First-principles data

PET-OMAD-S (machine-learned potential) gives Sc2Ti2MoAl3 (F222) an energy of mixing ΔE$_{mix}$ (reference states: Sc$_{4}$MoAl$_{3}$ and Ti$_{4}$MoAl$_{3}$, both in space group I4/mmm) of 20.60 meV atom⁻¹.